DFT results

With TASK, we obtain for an O vacancy decorated with NH near the interface of amorphous Al2O3 on amorphous InGa3Zn2O8 (0.3 Å into the amorphous InGa3Zn2O8 from interface 1) (remark: one site in one model; the glass itself may hold the carrier; the passivant doesn't stay bonded at the defect; the same calculation in HSE06 missed its lab check) a transition level above valence band of amorphous InGa3Zn2O8 (+1/0) of 0.03 eV.

Calculations on V_Ga near the a-HfO2/a-InGa3Zn2O8 interface (3.0 Å into the amorphous InGa3Zn2O8 from interface 1) with HISS (remark: one site in one model; a metastable level in HSE06; the glass itself may hold the carrier; includes a wider rearrangement of the stack; the same calculation in HSE06 missed its lab check) yield a transition level above valence band of amorphous InGa3Zn2O8 (0/-1) of 2.87 eV.